{"compound": "bare CoSi2(111) slab whose topmost trilayer is Si–Co–Si", "system": "surface Co atom (bonded to 6 Si, and to Cl and Ta of the adsorbate; 0.5 Å below the adsorbate-free surface's top heavy atom) beside reacted TaCl5 (split into Cl3Ta (on Co and Si), Cl (on Si) and Cl (on Co and Si)), coverage 0.91 per nm²", "method": "RPBE ΔSCF on r2SCAN+rVV10 geometries", "remark": "its lab check passed, but had no case like this; its calibration, in a metal, may not carry over; other products may be lower", "Co 2p3/2 core-level binding energy relative to E_F (calibrated against one experimental peak) [eV]": 778.32}
{"compound": "pristine Co(0001)", "system": "surface Co atom (bonded to H and 9 Co, and to S of the adsorbate; 0.1 Å above the adsorbate-free surface's top heavy atom) beside reacted BuSH (split into C4H9S (on Co) and H (on Co)), coverage 1.19 per nm²", "method": "r2SCAN ΔSCF on r2SCAN+rVV10 geometries", "remark": "its lab check passed, but had no case like this; its calibration, in a metal, may not carry over; other products may be lower; about the mean of a spin-split line", "Co 2p3/2 core-level binding energy relative to E_F (calibrated against one experimental peak) [eV]": 778.30}